DFT results

B2PSb (11-20) (P3m1), 5.2 Å slab by revPBE → workfunction 5.26 eV
MnZnCl4 (C2/m), ultrathin sheet, thickness 1 layer by vdW-DF → computed electronic band gap 2.02 eV